Simulation summary

DFT-PBEsol run on monoclinic Hg3ZnSe2TeS (Pm, No. 6) finished: average distance from Te to its 4 nearest neighbors = 2.743 Å, average distance from S to its 4 nearest neighbors = 2.535 Å
DFT-PBEsol run on monoclinic Cd3HgTe2S2 (Cm, No. 8) finished: average distance from Te to its 4 nearest neighbors = 2.778 Å, average distance from S to its 4 nearest neighbors = 2.580 Å